Computed values

| Formula | Case | Functional | Remark | E_TS − E_IS, with the adsorbed state as initial state (IS) [eV] | Transition-state energy relative to the separated reactants [eV] |
|---|---|---|---|---|---|
| methylated amorphous SiO2 with 2.8 Si-CH3/nm² and 1.4 OH/nm² (model of SiOCH) | reaction O-H* + SiMe2Cl2 → O-SiMe2Cl* + HCl (SiMe2Cl2 = dichlorodimethylsilane), 1.45 nm² cell | ωB97M-V//r²SCAN+rVV10 | r2SCAN+rVV10 missed its lab check on barriers; one patch of a glass that a learned potential made; the slab may have a lower form | 1.12 | 0.48 |